Calculated properties

HSE06-D3(BJ)//r2SCAN+rVV10 predicts that the reaction Hf(NEtMe)4 → HfC12H32N4(H)* (in which the surface's O-H bond parts, with what it took from the surface in brackets; Hf(NEtMe)4 = tetrakis(ethylmethylamido)hafnium) at a full inhibitor layer of aniline (bound by aniline + OH* → C6H6N* + H2O; 4.2 per nm²) on a-HfO₂ with an OH site density of 6.7 sites/nm² (1.19 nm² cell) (remark: not checked against measurements; a surface atom is drawn up, over an unknown barrier; an unconfirmed saddle; one patch of a glass that a learned potential made) has an apparent activation energy relative to the separated reactants of 1.33 eV and a shift of the transition-state energy by the inhibitor, inhibited less uninhibited surface, each at its best site of 3.08 eV. rev-vdW-DF2//r2SCAN+rVV10 predicts that the reaction [C4H10O3P]H* + MoO2Cl2 → [C4H10O3P]MoOCl2(OH)* at a full inhibitor layer of butylphosphonic acid (bound by BuPO3H2 + OH* → PC4H10O3* + H2O; 4.5 per nm²), less one molecule per cell, on hydroxylated monoclinic ZrO2(-111), with 4.5 bridging OH per nm² (1.33 nm² cell) (remark: not checked against measurements; an unconfirmed saddle; the reference layer relaxed to a lower form) has an apparent activation energy relative to the separated reactants of 0.72 eV and a transition-state energy relative to the adsorbed state of 1.24 eV. r2SCAN+rVV10 predicts that the reaction O-H* + MoO2Cl2 → O-MoO2Cl* + HCl at a full inhibitor layer of methanesulfonic acid (bound by MeSO3H + OH* → CH3SO3* + H2O; 3.4 per nm²), less one molecule per cell, on a-SiO₂ with an OH site density of 4.1 sites/nm² (1.45 nm² cell) (remark: not checked against measurements; one patch of a glass that a learned potential made; the slab has a lower form) has an apparent activation energy relative to the separated reactants of 0.23 eV, a transition-state energy relative to the adsorbed state of 0.95 eV, an energy of the adsorbed products relative to the separated reactants of 0.22 eV and a net reaction energy with reactants and products at infinite separation of -0.06 eV. HSE06-D3(BJ)//r2SCAN+rVV10 predicts that the reaction [C8H17S]* + MoO2Cl2 → Cl* + [C8H17S]MoO2Cl at a full inhibitor layer of 1-octanethiol (bound by OctSH + OH* → C8H17S* + H2O; 4.5 per nm²) on a-Al₂O₃ with an OH site density of 7.2 sites/nm² (1.11 nm² cell) (remark: not checked against measurements; one patch of a glass that a learned potential made; the slab has a lower form; the top may be a constrained point on the way into the layer) has an apparent activation energy relative to the separated reactants of -0.28 eV.